Simulation summary

crystal & case & theory & remark & result \\
\hline
(2×2)-O/Ru(0001) (0.25 ML, hcp hollow) & surface Ru atom (bonded to 9 Ru, and to Cl of the adsorbate; 1.2 Å below the adsorbate-free surface's top heavy atom; one of 4 alike) beside reacted BCl3 (split into BCl2 (on O and Ru) and Cl (on Ru)), areal coverage of 0.99 per square nanometer & r2SCAN ΔSCF on r2SCAN+rVV10 geometries & its lab check passed, but had no case like this; other products may be lower & core-level Ru 3d5/2 binding energy (from the Fermi level, calibrated to one measured line) 279.68 eV; core-level Ru 3d5/2 binding-energy shift (relative to the substrate's own line) -0.32 eV; initial-state part of the Ru 3d5/2 shift (relative to the substrate's own line) -0.29 eV; final-state (screening) part of the Ru 3d5/2 shift (relative to the substrate's own line) -0.03 eV \\
glassy Ga$_{2}$O$_{3}$ & Ga atom (bonded to 5 O; 3.32 Å from the defect) at interstitial H (charge -1; as H on metal; nearest metals Ga at 1.5 Å, Ga at 3.0 Å, Ga at 3.1 Å, Ga at 3.1 Å and Ga at 3.2 Å) & HSE06 on r2SCAN geometries & such values missed their lab check; a learned potential made the glass; usually not the lowest form at this charge & quadrupole coupling C_Q of ⁷¹Ga 14.8 MHz \\
single Mo adatom on suspended single-layer 1H-MoS$_{2}$ containing one S vacancy in its upper face, at 2% biaxial tension & adsorption from the upper side, relaxed & r2SCAN+rVV10 & - & Bader charge of Mo 0.58 e; Hirshfeld moment of Mo 2.08 μB; net spin moment 2 μB; shortest Mo-Mo distance 2.53 Å \\
aqueous cleavage of the Sn-O bond of Sn(OH)3-OZn(OH)(H2O)2 (a cluster model of an oxide of In, Ga, Zn or Sn, such as IGZO or ITO) by H2O2 (keeping its O-O bond) & plus 3 explicit H2O, etchant conc. 1 M, route beginning with attachment of the incoming group to the metal & r2SCAN-D4/SMD//B3LYP-D4 & this method missed its lab check; the change with temperature is unreliable; another path, with a much lower barrier, may be taken instead; the metal has fewer neighbors than in many solids, so may react far more easily than its film; the metal may hold too few waters; ωB97M-V's barriers on metals are below measured ones; forms with a further bridge, which can be much lower, were left out & log10 of the Eyring rate per bond in s⁻¹ (80 °C, 1 mol/L of etchant) 4.2 \\
InAs (F-43m) with Ga on 6.25% of the In sites (1.1×10²¹ cm⁻³) & periodic array of neutral dopants, at the undoped r2SCAN+rVV10 lattice, no spin-orbit coupling & DFT (r2SCAN) & not checked against measurements & band velocity relative to the undoped band's (corrected for the array's band folding, conduction band, at the level that one electron per dopant would reach) 1; spectral weight kept by the unfolded band (conduction band, at the level that one electron per dopant would reach) 98 %; share of the band on Ga (conduction band, at the level that one electron per dopant would reach) 4.1 %; share of the band on the replaced atom before doping (conduction band, at the level that one electron per dopant would reach) 3.4 % \\
organosilicate glass (SiCOH) with one methyl group to each Si (modelled as Si22C22O33H66) & reaction Si-O + HCl → Si-Cl + H-O of one molecule with one Si-O bond, at one 1.61 Å bond picked as typical, with the attacked Si bonded to 3 O and 1 C, and the leaving O to 2 Si at an angle of 149° to the bond & rev-vdW-DF2 on r2SCAN+rVV10 geometries & barely checked against measurements; the glass is a bond-switching model; probably about 0.2 eV too low, to judge by coupled cluster on molecules & transition-state energy (relative to the free gas and the empty glass) 1.22 eV; activation barrier (from the molecule's lowest state beside the bond) 1.72 eV \\
amorphous SiO$_{2}$ with a free OH coverage of 1.4 per nm² & reaction Si* + Hacac(g) → Si(acac)* + H* (on O) at a top Si atom (originally bonded to 4 O), surface area of 1.45 nm² per cell & r2SCAN+rVV10 & not checked against measurements; one patch of a glass that a learned potential made; the site is in a strained three-membered ring; the surface is metastable, as it has a lower form & reaction energy of the ligand's uptake -1.56 eV \\
glassy InGaZnO$_{4}$ & In atom (bonded to 6 O; 3.52 Å from the defect) at an O vacancy (charge +2; the missing O was bonded to 2 In, 1 Ga and 1 Zn; nearest metals Ga at 2.2 Å, Zn at 2.4 Å, In at 2.4 Å, In at 3.0 Å and Zn at 3.4 Å) & LAK on r2SCAN geometries & such values missed their lab check, which had only other elements; a learned potential made the glass & quadrupole coupling C_Q of ¹¹⁵In -146 MHz \\
wurtzite GaN with Sc on 8.33% of the cation sites & (0001) film at -1% biaxial strain, one quasi-random Ga44Sc4N48 cell & r2SCAN+rVV10 & - & mean Born effective charge of Ga (perpendicular to c) 2.64 e; mean Born effective charge of Ga (along c) 2.77 e; mean Born effective charge of Sc (perpendicular to c) 3.01 e; mean Born effective charge of Sc (along c) 3.20 e; mean Born effective charge of N (perpendicular to c) -2.67 e; mean Born effective charge of N (along c) -2.81 e \\
amorphous InGaZnO_x (In/Ga/Zn molar ratio 2/1/1) & O atom (neighbours Ga at 1.91 Å (which has 5 O), In at 2.08 Å (4 O), In at 2.25 Å (6 O), In at 2.43 Å (5 O); 3.39 Å from the defect) at an O vacancy holding one H (charge +1; as H on metal; the missing O was bonded to 3 In and 1 Zn; nearest metals In at 1.9 Å, In at 2.2 Å, In at 2.3 Å, Ga at 3.5 Å and Zn at 3.5 Å) & HSE06 on r2SCAN geometries & such values missed their lab check; a learned potential made the glass; includes a lasting rearrangement of the glass & quadrupole coupling C_Q of ¹⁷O -2.83 MHz; field-gradient asymmetry η 0.38 \\
SiO$_{2}$ film on the Si(111) substrate & Si atom (bonded to 3 O at 1.62 to 1.63 Å and 1 Si at 2.38 Å; 1.3 Å from the defect's centre; 6.0 Å into the amorphous SiO2 from the interface) at an O vacancy (charge 0; 5.1 Å into the amorphous SiO2 from the interface) in a stack & HSE06 ΔSCF & atoms' shifts narrowly missed their lab check; one small model of the interface; the frozen core made Si's shifts 12% too large in test molecules; includes this model's interface dipole & core-level Si 2p binding-energy shift (relative to the mean line inside the Si without the defect) 3.11 eV \\
W(110) with 0.9 Cl per nm² on its terrace & etch step *W + *Cl → WCl(g) (the W is an adatom, and takes Cl from the terrace), 1.13 nm² cell & RPBE//r2SCAN+rVV10 & not checked against measurements; a higher saddle may lie on the way & activation barrier 0.48 eV; reverse barrier (from the adsorbed products) 0.29 eV \\